formula & symmetry & functional & result \\
\hline
Rb2Tl8S5 & C2 & HSE06 & computed minimum vertical gap between the valence and conduction bands 1.21 eV \\
FeNa$_5$S$_4$ & I$\bar{4}$2m & r2SCAN & E$_{form}$ -1.0 eV atom⁻¹ \\